| compound | space group | case | theory | remark | result |
|---|---|---|---|---|---|
| monoclinic P21/c ZrO$_{2}$ with 12.5% cation-site In doping and 3.12% of O sites vacant for charge compensation | - | σ = 0, single SQS configuration, Zr$_{28}$In$_{4}$O$_{62}$ | r2SCAN+rVV10 | - | density 5.872 g/cm³; effective polar phonon frequency 344 cm-1 |
| diamond cubic Si | Fd-3m | Au on Si's site next to C on Si's site, net spin 0 μB at charge +1 and 1 μB at charge 0 | r²SCAN | - | mass-weighted displacement ΔQ between the charge states (+1/0) 1.19 amu^½ Å; largest displacement of an atom between the charge states (+1/0) 0.07 Å |
| bixbyite In$_{2}$O$_{3}$ | - | missing indium atom (v$_{In}$), charge -2, spin 1/2, on the In site with 6 O at a mean 2.19 Å, about C1 symmetry, nucleus: O with 3 In at 2.09 to 2.15 Å, 3.04 Å from the atom with the most spin | DD-PBE0 on HSE06 geometries | this charge is never the stable one | isotropic ¹⁷O hyperfine coupling a -10.0 MHz; axial ¹⁷O hyperfine coupling b (A∥ = a + 2b) -7.86 MHz; quadrupole coupling eQVzz/h of ¹⁷O 2.87 MHz; net spin on the atom (in its Voronoi cell) 0.045 electrons |
| conversion of [Si(C$_{3}$H$_{2}$O$_{4}$)(C$_{3}$H$_{3}$O$_{4}$)(OH)(H$_{2}$O)$_{2}$] to [Si(C$_{3}$H$_{2}$O$_{4}$)$_{2}$(OH)(H$_{2}$O)]⁻ in water by H⁺ dissociation coupled with H$_{2}$O elimination | - | ligand, in any protonation state: malonate | ωB97M-V/SMD//B3LYP-D4 with 12 explicit outer waters plus a DLPNO-CCSD(T) correction found without them | the same calculation in ωB97M-V/SMD missed its lab check; the method's mean absolute error on like measurements is 1.9 log units | pKa at 25 °C -4.8 |
| amorphous In-Ga-Zn oxide (In:Ga:Zn = 5:1:6) | - | O atom (bonded to 2 In and 2 Zn at 1.91 to 2.32 Å), defect-free, quenched sample 4 | HSE06 on r2SCAN geometries | such values missed their lab check; a learned potential made the glass; the sign means little, as η is near 1 | quadrupole coupling C_Q of ¹⁷O 2.60 MHz |
| random wurtzite Ga0.917In0.083N alloy | - | - | r²SCAN | - | mean Bader charge of Ga 1.66 e; mean Bader charge of In 1.58 e; mean Bader charge of N -1.66 e |
| reaction RhF$_{2}$(g) → RhF(g) + F(g) | - | - | ωB97M-V//ωB97X-D3(BJ) | not checked against measurements | bond dissociation energy at 0 K 4.31 eV |
| amorphous InGaZnO4 (cooled at 3 K/ps) | - | Ga atom (bonded to 4 O; to 5 O without the defect; 2.44 Å from the defect) at interstitial H (charge -1; as a hydroxyl; nearest metals Ga at 2.4 Å, Ga at 2.4 Å, Zn at 2.5 Å, In at 3.1 Å and In at 3.2 Å) | LAK on r2SCAN geometries | such values missed their lab check; a learned potential made the glass; metals trap two of the electrons, and in HSE06 such forms are almost never as stable as charge +1; includes a lasting rearrangement of the glass | quadrupole coupling C_Q of ⁷¹Ga 25.7 MHz |
| alpha-Si3N4 | P31c | In on Si's site, on the 6c site with 4 N neighbours at a mean 1.74 Å | r²SCAN | - | Bader charge of the In atom (defect charge +1) 1.72 e; Bader charge of the In atom (defect charge -1) 1.72 e; Bader charge of the In atom (defect charge -3) 0.70 e |
| bare GaAs(110) | - | Si atom (in Cl3Si; bonded to 3 Cl, and to As of the surface) of reacted SiCl4 (split into Cl3Si (on As) and Cl (on Ga)), coverage 0.74 per nm² | HSE06 ΔSCF on r2SCAN+rVV10 geometries | not checked against measurements; other products may be lower | core-level Si 2p3/2 binding-energy shift (relative to Si bonded to 4 Cl in gaseous SiCl4) -2.38 eV |
| indium replacing one host atom in the outermost plane of the platinum (111) surface | - | - | BEEF-vdW on rescaled rev-vdW-DF2 geometries | the same calculation in rev-vdW-DF2 missed its lab check on pure metals | substitution energy (In taken from gaseous InH3 minus 3/2 H2, Pt returned to solid Pt) -3.98 eV; segregation energy (from the like site 4.6 Å deep, negative if this site is favored) -0.56 eV |
| sinoite (Si$_{2}$N$_{2}$O) | - | Sn$_{i}$ diffusion, path: the lowest for long-range travel along one line, charge +2 | r²SCAN | not checked against measurements | migration barrier at a hydrostatic volume change of -1.5% 0.976 eV; migration barrier at a hydrostatic volume change of +1.5% 0.920 eV; migration barrier at -2% biaxial strain in the (001) plane 1.024 eV; migration barrier at +2% biaxial strain in the (001) plane 0.887 eV; migration barrier at -1% strain under uniaxial stress along [100] 0.928 eV; migration barrier at +1% strain under uniaxial stress along [100] 0.972 eV |
| H$_{2}$O on the (0001) surface of ruthenium precovered with 7.9 oxygen atoms per nm² | - | simulation cell of 1.02 nm² in the surface plane | RPBE//rev-vdW-DF2 | the same calculation in rev-vdW-DF2 missed its lab check on clean surfaces | adsorption energy (negative if bound) -0.26 eV; change in adsorption energy from the clean surface (positive if weaker) -0.09 eV |
| substrate-free Hf$_{0.5}$Zr$_{0.5}$O$_{2}$ film 5 cation layers thick, cut parallel to the (100) plane of the tetragonal P42/nmc crystal | - | clean slab, Hf and Zr on alternating planes, indexed to a 3.6 × 3.6 × 5.2 Å bulk cell | r2SCAN+rVV10 | the same calculation in HSE06 missed its lab check; the k-mesh can miss a band edge | ionisation energy (from the bulk band edge, mean of both faces) 6.21 eV |
| atomic nitrogen on the bare germanium (100) surface with p(2×2) tilted dimers | - | areal density of adsorbates: 0.78 nm⁻² | r2SCAN+rVV10 | the gap nearly closes, so it's sensitive to the cell and method; a bond of the surface opens | deformation energy of the surface 1.87 eV; interaction energy of the deformed adsorbate and surface -5.57 eV; nonlocal dispersion term of the adsorption energy -0.11 eV; zero-point energy change on adsorption 0.09 eV; highest harmonic wavenumber of the adsorbate 709 cm-1 |
| interstitially incorporated Na in amorphous LaAlO$_{3}$ | - | charge state +1, averaged over cells | r2SCAN+rVV10 on r2SCAN geometries | not checked against measurements; a learned potential made the glass | barrier to migrate 10 Å from its lowest site 1.90 eV |